DFT results

| crystal | symmetry | system | functional | result |
|---|---|---|---|---|
| Cs2Rh2NiS4 | Cmcm | - | HSE06 | maximum spin magnetic moment on a single atom 0.791 Bohr magnetons |
| PbFCl-type gadolinium oxychloride | - | ε_[001] = +3%, uniaxial | B3LYP | maximum spin magnetic moment on a single atom 6.841 Bohr magnetons |
| copper pyrophosphate (Cu2P2O7) | P21/c | - | HSE06 | maximum spin magnetic moment on a single atom 0.798 Bohr magnetons |
| Mn2SiSe4 | I-42m | - | PBEsol+SOC | maximum spin magnetic moment on a single atom 3.965 Bohr magnetons; largest orbital moment magnitude on any atom 0.015 Bohr magnetons |